Compound & Symmetry & Case & Method & Remark & Result & measured \\
\hline
tetragonal FeTe & - & sheet, 3L & PBE+D3(BJ) & - & total magnetic moment per atom 1.0 μB/atom & - \\
tungstenite (WS$_2$) & #194 & ε$_{biaxial}$ = +2.4%, strain plane (0001) & hybrid DFT (HSE06) & - & calculated largest gap near E$_F$ 1.326 eV; calculated HOMO-LUMO gap 1.326 eV & unstrained WS2 (2H, P63/mmc): band gap 1.35 eV (single crystal, 300 K, indirect, optical absorption) \\
ordered In$_{0.5}$Ga$_{0.5}$S & - & sheet & HSE06@PBE & - & calculated E$_{gap}$ 3.2 eV & - \\
BaReH9 & P63/mmc & - & DFT-PBE & - & orientationally averaged electronic relative permittivity ε$_r$,∞ 3.720 & - \\
rock-salt MgS & Fm-3m & - & HSEsol & - & calculated E$_{gap}$ 3.8 eV & - \\
MgGeN2 & P3m1 & (11-20) surface, 4.9 Å film & DFT-PBE & - & surface formation energy 1.2 J/m2 & - \\
ordered BiSbSe$_{0.5}$Te$_{2.5}$ & - & germanium dopant on an antimony site in a sheet, substitution level 1/4 & PBEsol+D3(BJ) & doubtful: it includes the strain energy of another functional's geometry & ΔE$_{sub}$ 0.5 eV & - \\
orthorhombic SiS2 & Ibam & neutral S-on-Si antisite, 36-atom cell & r2SCAN+D3(BJ) & - & mean outward displacement of first-shell atoms from the defect site -0.007 Å; displacement d$_{max}$ of the most displaced host atom 0.722 Å & - \\
In$_2$PN & #115 & neutral vacant indium site, 32-atom simulation cell, with respect to the elemental phases & PET-OMat-S (machine-learned potential) & - & E$_f$ 3.4 eV & - \\
Cu$_3$In$_2$AlO$_6$ (100) & #12 & film thickness 10.1 Å & DFT-PBEsol & - & E$_{vac}$ − E$_{CBM}$ 4.7 eV & - \\
TiCuAl$_3$ & #156 & - & PET-OMat-S (machine-learned potential) & - & bulk modulus B 91 GPa & - \\
PtSe$_2$ & - & sheet & DFT-PBE & - & E$_{vac}$ − E$_{VBM}$ 5.7 eV & - \\
wurtzite CdO & P63mc & neutral Cd interstitial, 36-atom cell, Cd-rich & PET-OMat-S (machine-learned potential) & - & E$_f$ 1.7 eV & - \\
TaPO (010) & #14 & film thickness 11.4 Å & DFT (r2SCAN) & - & electron work function 4.6 eV & - \\
Si (001) & - & H-capped slab of thickness 9.6 Å & HSE06@PBE & - & E$_{vac}$ − E$_{VBM}$ 5.5 eV & - \\
Li$_2$Pd$_4$ZnSn & #166 & - & DFT (r2SCAN) & - & electronic DOS in a window of about ±0.4 eV centered on the Fermi energy 0.356 states/eV per atom & - \\
Hf$_2$Zr$_3$Si$_2$N$_3$ & #71 & - & DFT-PBEsol & - & electronic DOS in a window of about ±0.4 eV centered on the Fermi energy 0.360 states/eV per atom & - \\
Li$_2$Si & #166 & - & MACE-MPA-0 (machine-learned potential) & - & E$_{form}$ -0.2 eV atom⁻¹ & - \\
ordered Ag$_2$Se$_{0.5}$Te$_{0.5}$ (010) & #7 & film thickness 4.3 Å & DFT-PBEsol & - & calculated E$_{gap}$ 1.4 eV & - \\
Pt$_3$S$_2$Se$_4$ & #164 & neutral vacant selenium site (site 2 of 2), 36-atom simulation cell, with respect to the elemental phases & PBE+D3(BJ) & - & E$_f$ 2.0 eV & - \\
Mo$_3$VS$_7$Se & #8 & neutral vacant sulfur site (site 4 of 7), 24-atom host supercell & PBE+D3(BJ) & - & electronic DOS in a window of about ±0.4 eV centered on the Fermi energy 0.344 states/eV per atom & - \\
SnSe2 & - & neutral Sn vacancy in a sheet, under +1.5% of biaxial strain in its plane, 36-atom cell & hybrid DFT (HSE06) & - & E$_{vac}$ − E$_{VBM}$ 6.2 eV & - \\
InCl (001) & #63 & film thickness 6.7 Å & HSE06@PBE & - & calculated E$_{gap}$ 2.7 eV & - \\
WN & P63/mmc & Ta substituting for W (site 2 of 2), 1 in 16 & DFT (r2SCAN) & doubtful & ΔE$_{sub}$ -1.9 eV & - \\